Simulation summary

Formula	Symmetry	System	Method	Remark	Result	experiment
bcc Fe	-	-	r2SCAN+rVV10	-	average DOS within approximately ±0.4 eV of the Fermi level 0.756 states/eV per atom; spin polarisation near the Fermi level -61.14 %; maximum spin magnetic moment on a single atom 2.775 μB	ordered moment 2.175 μB (α, for Fe, 300 K, spin moment)
Sr$_3$OsO$_6$	P$\bar{1}$	neutral O vacancy (site 2 of 3), 30-atom supercell	HSE	-	average DOS within approximately ±0.4 eV of the Fermi level 0.066 states/eV per atom; spin polarisation near the Fermi level 99.86 %; total spin moment m$_s$ of the cell 8 μB; maximum spin magnetic moment on a single atom 1.649 μB	-
EuBi$_2$O$_4$Br	P4/mmm	neutral Eu-on-Bi antisite, 32-atom supercell	r²SCAN	-	average DOS within approximately ±0.4 eV of the Fermi level 0.312 states/eV per atom; spin polarisation near the Fermi level 96.41 %; total spin moment m$_s$ of the cell 30 μB; maximum spin magnetic moment on a single atom 5.995 μB	-
FeCo2NiSe6	R3	Pt substituting for Co (site 2 of 2), 1 in 6	DFT-LDA	-	average DOS within approximately ±0.4 eV of the Fermi level 0.753 states/eV per atom	-
L21 Co$_2$FeSi	-	Co-site Zn, site fraction 1/16	HSE	-	average DOS within approximately ±0.4 eV of the Fermi level 0.156 states/eV per atom; spin polarisation near the Fermi level 45.38 %; total spin moment m$_s$ of the cell 47.23 μB; maximum spin magnetic moment on a single atom 3.341 μB	-
Ta3As	P1	-	HSE	-	average DOS within approximately ±0.4 eV of the Fermi level 0.422 states/eV per atom	-
U$_2$RuGa$_8$	P4/mmm	-	GGA-PBEsol	not the ground state	average DOS within approximately ±0.4 eV of the Fermi level 1.178 states/eV per atom; spin polarisation near the Fermi level 35.64 %; maximum spin magnetic moment on a single atom 1.488 μB	-
LaNiO3	Imma	Mg substituting for Ni, 1 in 8	r²SCAN	-	average DOS within approximately ±0.4 eV of the Fermi level 0.068 states/eV per atom; spin polarisation near the Fermi level 75.87 %; maximum spin magnetic moment on a single atom 1.357 μB	-
Ga$_3$AlN$_2$Sb$_2$	P1	neutral N vacancy (site 2 of 4), 32-atom supercell	GGA-PBEsol	-	average DOS within approximately ±0.4 eV of the Fermi level 0.226 states/eV per atom	-
Ta$_2$Ru$_5$Al$_3$	P$\bar{1}$	-	mBEEF	-	average DOS within approximately ±0.4 eV of the Fermi level 0.380 states/eV per atom	-
Mg$_4$Nb$_4$FeRu$_3$Ni$_4$	P$\bar{4}$3m	-	revTPSS	-	average DOS within approximately ±0.4 eV of the Fermi level 0.781 states/eV per atom	-
MgRhPdGa	F$\bar{4}$3m	neutral Rh vacancy, 32-atom supercell	HSE	-	average DOS within approximately ±0.4 eV of the Fermi level 0.298 states/eV per atom	-
V$_2$MoSi	P4$_2$/mmc	vanadium-site Hf, site fraction 1/16	SOGGA	doubtful: the average over energy may be far from the value at the Fermi level itself, and can even change the other way	average DOS within approximately ±0.4 eV of the Fermi level 0.843 states/eV per atom	-
TaW$_2$	I4/mmm	W-site Mo, site fraction 1/18	HISS	-	average DOS within approximately ±0.4 eV of the Fermi level 0.393 states/eV per atom	-
SnGe$_5$C$_2$	Cm	C-site Si (next to 2 Ge and 2 Sn), site fraction 1/8	DFT-LDA	-	average DOS within approximately ±0.4 eV of the Fermi level 0.054 states/eV per atom	-
Hf$_2$ZrNi	P4/mmm	Hf-site Ti, site fraction 1/16	r2SCAN+SOC	-	average DOS within approximately ±0.4 eV of the Fermi level 0.944 states/eV per atom	-
Hf$_2$Ni$_{12}$P$_7$	P$\bar{6}$	-	r2SCAN+SOC	-	average DOS within approximately ±0.4 eV of the Fermi level 0.446 states/eV per atom	-
Zr$_2$TaNbSe$_4$Te$_4$	C2/m	-	optB88-vdW	-	average DOS within approximately ±0.4 eV of the Fermi level 0.420 states/eV per atom	-
TaWMo$_4$P$_6$	P1	neutral Mo vacancy (site 4 of 4), 36-atom supercell	OFR2	-	average DOS within approximately ±0.4 eV of the Fermi level 0.405 states/eV per atom	-
Zr2Ni2P3	P-1	-	r2SCAN+rVV10	-	average DOS within approximately ±0.4 eV of the Fermi level 0.420 states/eV per atom	-
TaW$_3$S$_2$Se$_6$	Pmm2	Se-site Cl (site 1 of 3), site fraction 1/12	HSE	-	average DOS within approximately ±0.4 eV of the Fermi level 0.179 states/eV per atom	-
RhPt$_4$Pd$_7$	P$\bar{3}$m1	Pt-site Au (site 2 of 2), 8.33% Au doping	GGA-PBEsol	-	average DOS within approximately ±0.4 eV of the Fermi level 1.641 states/eV per atom	-
Hf$_6$MoAl	C2/m	-	mBEEF	-	average DOS within approximately ±0.4 eV of the Fermi level 0.873 states/eV per atom	-
Al3BN2P2	P3m1	neutral P vacancy (3-fold site), 32-atom cell	r²SCAN	-	average DOS within approximately ±0.4 eV of the Fermi level 0.105 states/eV per atom	-
Ta$_5$NbW$_6$	Immm	neutral Ta vacancy (site 1 of 3), 24-atom supercell	r²SCAN	-	average DOS within approximately ±0.4 eV of the Fermi level 0.800 states/eV per atom	-
ScHf$_3$Al$_8$	P3m1	-	MS-PBEl	-	average DOS within approximately ±0.4 eV of the Fermi level 0.400 states/eV per atom	-
Hf$_6$CuGa$_2$	P$\bar{6}$2m	-	r2SCAN+SOC	-	average DOS within approximately ±0.4 eV of the Fermi level 0.820 states/eV per atom	-
RuPt$_2$Al$_4$	R$\bar{3}$m	Pt-site Ag, site fraction 1/8	BEEF-vdW	doubtful	average DOS within approximately ±0.4 eV of the Fermi level 0.223 states/eV per atom	-
A15 Nb$_3$Sn	Pm$\bar{3}$n	Nb-site Na, site fraction 1/24	GGA-PBEsol	-	average DOS within approximately ±0.4 eV of the Fermi level 0.996 states/eV per atom	-
TiIr2Ga	I4/mmm	-	r²SCAN	-	average DOS within approximately ±0.4 eV of the Fermi level 0.244 states/eV per atom	-
Y$_2$PtAl$_6$Ge$_4$	R$\bar{3}$m	neutral Pt-on-Ge antisite (7-fold site), 52-atom supercell	SOGGA11	-	average DOS within approximately ±0.4 eV of the Fermi level 0.249 states/eV per atom	-
MgScZr2C	P4/mmm	-	GGA-PBEsol	-	average DOS within approximately ±0.4 eV of the Fermi level 0.736 states/eV per atom	-